First-principles data

compound & case & functional & remark & adsorption energy (negative if bound) [eV] \\
\hline
N$_{2}$ on beta-Si$_{3}$N$_{4}$ (0001) having 6.0 NH$_{2}$/nm² plus 6.0 NH/nm² & undissociated, 0.67 molecules/nm² & ωB97M-V//r2SCAN+rVV10 & not checked against measurements & -0.13 \\